Computed values

We ran r²SCAN on MnZn3Ga (space group #15) and found that its net spin moment is 0.00 μB per atom.
We ran HSE on Y(CO3)2 (space group #122) and found that its largest absolute integrated magnetization in any O atomic sphere is 0.14 μ_B.
When Ca2Rh3PdAs4 (space group #115) is calculated with r²SCAN, the average volume of calcium atoms by Bader partitioning is 13.6 Å³, the average volume of rhodium atoms by Bader partitioning is 19.6 Å³, the average volume of palladium atoms by Bader partitioning is 19.3 Å³ and the average volume of arsenic atoms by Bader partitioning is 19.3 Å³.
When MgCu2In (space group #194) is calculated with r²SCAN, the size of the Cu NMR quadrupolar coupling C_Q is 10.3 MHz, the highest ν_NQR(Cu) is 5.15 MHz, the principal component of the electric field gradient at the indium site is 20.9 ×10²¹ V/m², the EFG asymmetry parameter η at the In site is 0.00, the size of the In NMR quadrupolar coupling C_Q is 391 MHz and the highest ν_NQR(In) is 65.2 MHz.
We ran r²SCAN on Gd3FeGaS7 (space group #173) and found that its electron effective mass along c is 1.9 m_0.
We ran r²SCAN on La2MgIr4Ge3 (space group #115) and found that its ε_1 at 633 nm is 6.4 and its imaginary part of the dielectric function at 633 nm is 17.
When Pt8In2P (space group #123) is calculated with r²SCAN, the formation energy per atom is -0.48 eV per atom.
We ran r2SCAN+rVV10 on BaCa3Ni2 (space group #12) and found that its magnetization is 0.012 T and its degree of spin polarisation at the Fermi energy is -1 %.
When Cd2Zn2SF6 (space group #227) is calculated with r2SCAN shifted to the HSE06 gap, the threshold energy for direct absorption of 10 per micrometer is 6.51 eV, the direct optical absorption coefficient α at λ = 589 nm is 0.00 per μm and the ideal solar cell efficiency η (thickness L = 0.5 μm, direct absorption) is 0.0 %.
When SrCu3Pd4O12 (space group #204) is calculated with r2SCAN+U, the formation energy per atom is -0.92 eV per atom.
We ran r²SCAN on Sr3Pt3Ge (space group #12) and found that its average Sr Bader charge is 1.35 e, its average Pt Bader charge is -1.40 e and its average Ge Bader charge is 0.15 e.
We ran r²SCAN on ZrTi3Mn2 (space group P4/mmm) and found that its principal component of the electric field gradient at the zirconium site is -7.12 ×10²¹ V/m², its EFG asymmetry parameter η at the Zr site is 0.00, its size of the Zr NMR quadrupolar coupling C_Q is 30.3 MHz, its highest ν_NQR(Zr) is 9.09 MHz, its principal component of the electric field gradient at the manganese site is 1.70 ×10²¹ V/m² and its EFG asymmetry parameter η at the Mn site is 0.00.